Calculated properties

| compound | case | functional | remark | net Si growth per cycle at 400 °C [atoms/nm²] | net Ti growth per cycle at 400 °C [atoms/nm²] |
|---|---|---|---|---|---|
| thermal atomic layer deposition of TiSi$_2$ on the Si-terminated C49-TiSi$_2$(021) surface, indexed with a < c < b, from Ti(CH$_3$CH(CH$_3$)O)4 followed by SiH$_3$N(CH$_3$)$_2$ | doses: 10 Pa for 2 s then 100 Pa for 10 s, with 5 s purges | a mean-field microkinetic model on rev-vdW-DF2 (worse than guessing on published processes) | this model missed its lab check; growth from the precursor alone may be false; the model has no sink for the precursor's carbon, so any that stays limits growth; no growth of TiSi2, with solid SiC favoured; that may be false, as this functional puts deposition too far uphill; the precursor alone deposits more if its residues can form a compound | 0.00 | 0.00 |